Simulation summary

DD-PBE0 on HSE06 geometries predicts that Ga on Ge's site next to a vacancy of Ge in diamond-cubic Ge (space group Fd-3m) (at the measured lattice, charge 0, spin 1/2, about Cs symmetry, nucleus: Ge with 4 Ge at 2.45 to 2.48 Å, 5.91 Å from the atom with the most spin, mean of 2 alike) (remark: sensitive to the k-mesh; rough, as it's sensitive to the k-mesh; the isotropic part lacks core polarization) has an a$_{iso}$(⁷³Ge) of -15.6 MHz and a ⁷³Ge dipolar hyperfine constant T (A∥ = a$_{iso}$ + 2T) of -1.21 MHz.